Calculated properties

1. Fe5WSi4, (110) film, about 8 Å thick (on the ordered crystal's own axes), with Cr for the outermost Fe: DFT-PBEsol (remark: doubtful) mean NN distance 2.374 angstrom, thickness between the outermost atoms 6.316 angstrom, nearest-neighbor distance between a substituted site and the rest of the film 2.346 angstrom
2. (110) tetragonal CoNi2Cu2Al5 surface (P4mm), 4.1 Å slab: DFT-r2SCAN mean NN distance 2.472 angstrom, film thickness t from the outermost nuclear positions 2.215 angstrom, shortest interatomic distance 2.427 angstrom
3. (101) tetragonal IrO2 surface (P42/mnm), 12.9 Å slab: DFT-r2SCAN mean NN distance 1.939 angstrom, film thickness t from the outermost nuclear positions 11.81 angstrom, shortest interatomic distance 1.876 angstrom
4. SrTiF6 (R-3m), (11-20) surface, 10.7 Å film: DFT-HSE06 mean NN distance 1.952 angstrom, film thickness t from the outermost nuclear positions 9.878 angstrom, shortest interatomic distance 1.829 angstrom
5. HfRhAs, (10-10) thin film, slab thickness of about 11 Å, indexed in the ordered cell, Hf atoms nearest the surface replaced with Ti: DFT-PBEsol mean NN distance 2.527 angstrom, thickness between the outermost atoms 9.870 angstrom, nearest-neighbor distance between a substituted site and the rest of the film 2.511 angstrom
6. (10-10) hexagonal CaNi2Ga surface (P63/mmc), 10.6 Å slab: DFT-r2SCAN mean NN distance 2.463 angstrom, film thickness t from the outermost nuclear positions 9.155 angstrom, shortest interatomic distance 2.318 angstrom
7. SrRuAgP (P4/nmm), (100) surface, 4.0 Å film: DFT-r2SCAN mean NN distance 2.594 angstrom, film thickness t from the outermost nuclear positions 2.363 angstrom, shortest interatomic distance 2.240 angstrom
8. (001) orthorhombic TaCuGe surface (Pnma), 3.7 Å slab: DFT-r2SCAN mean NN distance 2.499 angstrom, film thickness t from the outermost nuclear positions 2.550 angstrom, shortest interatomic distance 2.433 angstrom
9. (010) monoclinic RbSb surface (P21/c), 14.3 Å slab: DFT-r2SCAN mean NN distance 3.256 angstrom, film thickness t from the outermost nuclear positions 13.32 angstrom, shortest interatomic distance 2.743 angstrom
10. (110) tetragonal Y4AgIn surface (P4/mmm), 10.0 Å slab: DFT-r2SCAN mean NN distance 3.115 angstrom, film thickness t from the outermost nuclear positions 7.866 angstrom, shortest interatomic distance 3.010 angstrom
11. ScSeS (C2/m), (001) surface, 10.1 Å film: DFT-HSE06 mean NN distance 2.456 angstrom, film thickness t from the outermost nuclear positions 8.350 angstrom, shortest interatomic distance 2.369 angstrom
12. RbKZn2P2 (P-3m1), (11-20) surface, 8.1 Å film: DFT-r2SCAN mean NN distance 2.577 angstrom, film thickness t from the outermost nuclear positions 7.223 angstrom, shortest interatomic distance 2.185 angstrom
13. Ta2S3, (110) thin film, about 11 Å thick, with niobium in place of the outermost tantalum: DFT-PBEsol mean NN distance 2.375 angstrom, thickness between the outermost atoms 10.64 angstrom, nearest-neighbor distance between a substituted site and the rest of the film 2.262 angstrom
14. (010) orthorhombic MnRh6Al5 surface (Cmmm), 6.3 Å slab: DFT-r2SCAN mean NN distance 2.553 angstrom, film thickness t from the outermost nuclear positions 4.310 angstrom, shortest interatomic distance 2.528 angstrom
15. (010) monoclinic ordered Bi2S2.5Se0.5 surface (C2/m), 4.0 Å slab: DFT-r2SCAN mean NN distance 2.556 angstrom, film thickness t from the outermost nuclear positions 3.168 angstrom, shortest interatomic distance 2.517 angstrom
16. EuZnSbF, (100) thin film, about 8 Å thick, with arsenic in place of the outermost antimony: DFT-PBEsol mean NN distance 2.437 angstrom, thickness between the outermost atoms 6.102 angstrom, nearest-neighbor distance between a substituted site and the rest of the film 2.448 angstrom
17. (110) tetragonal Ti4Ga5Sn surface (P4/m), 13.4 Å slab: DFT-r2SCAN mean NN distance 2.672 angstrom, film thickness t from the outermost nuclear positions 12.30 angstrom, shortest interatomic distance 2.620 angstrom
18. (101) tetragonal ordered Ba2.5Ca0.5Mg2 surface (P4/mmm), 16.7 Å slab: DFT-r2SCAN mean NN distance 3.721 angstrom, film thickness t from the outermost nuclear positions 16.12 angstrom, shortest interatomic distance 3.277 angstrom
19. (101) tetragonal TiTa4W5 surface (P4/mmm), 9.4 Å slab: DFT-r2SCAN mean NN distance 2.671 angstrom, film thickness t from the outermost nuclear positions 8.564 angstrom, shortest interatomic distance 2.515 angstrom
20. Nb3MoRu2, (010) thin film, film thickness ~13 Å, {110}-oriented with respect to the parent cubic axes, Ir in place of the outermost Ru: DFT-PBEsol mean NN distance 2.696 angstrom, thickness between the outermost atoms 11.30 angstrom, nearest-neighbor distance between a substituted site and the rest of the film 2.631 angstrom
21. Ca2Ag3In2 (C2/m), (100) surface, 10.2 Å film: DFT-r2SCAN mean NN distance 2.918 angstrom, film thickness t from the outermost nuclear positions 8.483 angstrom, shortest interatomic distance 2.781 angstrom
22. LaPdSb2 (P4/nmm), (100) surface, 4.5 Å film: DFT-PBEsol mean NN distance 2.760 angstrom, film thickness t from the outermost nuclear positions 3.348 angstrom, shortest interatomic distance 2.629 angstrom
23. (10-10) hexagonal Sc6PtSe2 surface (P-62m), 6.5 Å slab: DFT-r2SCAN mean NN distance 2.719 angstrom, film thickness t from the outermost nuclear positions 4.796 angstrom, shortest interatomic distance 2.642 angstrom
24. RbKSc2As2O (I4mm), (100) surface, 6.5 Å film: DFT-r2SCAN mean NN distance 2.624 angstrom, film thickness t from the outermost nuclear positions 5.007 angstrom, shortest interatomic distance 2.099 angstrom